monoclinic LiCa3Zn(PO4)3 [Cc], (130)-oriented surface by r2SCAN => surface formation energy 0.59 J/m^2
trigonal Sc7GaN7 [P3m1] by r2SCAN (remark: the magnetic order is undecided) => magnetization M 0.02 Bohr magnetons per atom
orthorhombic Hg3Pb [Cmcm] by r2SCAN => mass density 11.46 g/cm3, cohesive energy of the solid 1.04 eV atom⁻¹, electronic DOS g(EF) 0.282 per eV per atom
tetragonal KLa3S2F6 [P4mm] by HSE06 => calculated min. direct gap 2.31 eV
rhombohedral Y2Cu2O2(OH)SeS [R3m] by r²SCAN+D4 => mass density 5.28 g/cm3, signed distance to the hull of all other phases (positive above) 35 meV atom⁻¹, electronic DOS g(EF) 0.25 per eV per atom
ScIn2W4N6 [R-3m] by r²SCAN+rVV10 => E_f -0.65 eV atom⁻¹
hexagonal thorium ditelluride [P-62m] by r²SCAN+D4 => shear modulus 28 GPa, tensile modulus 74 GPa
orthorhombic SrThRh2 [Pmmn] by r2SCAN => volume per atom 24.8 Å³ per atom
Ni3Ta7O20 [Cmmm] by r2SCAN => calculated band gap 0.00 eV
La3Ga14Pb2 [I4/mmm] by r2SCAN => magnetization M 0.00 Bohr magnetons per atom
trigonal V5S6 [P-31c] by r2SCAN => mass density 4.13 g/cm3, signed distance to the hull of all other phases (positive above) -3 meV atom⁻¹, cohesive energy of the solid 5.05 eV atom⁻¹
orthorhombic InGa2As3 [Cmc2_1] by r²SCAN+rVV10 => volume per atom 24.2 Å³ per atom
monoclinic lutetium digermanate [C2/m], (110)-oriented surface by r2SCAN => IP 7.09 eV
tetragonal GaTaTe [P4/nmm], (001)-oriented surface by r2SCAN => surface formation energy 0.07 J/m^2
Li24Hf12AsN23 [P31m], neutral N vacancy by r2SCAN => change in net spin moment caused by a single vacancy 0.00 μ_B
monoclinic LiRh2O4 [P2/m] by r²SCANh => calculated min. direct gap 0.29 eV, mass density 6.08 g/cm3, signed distance to the hull of all other phases (positive above) 85 meV atom⁻¹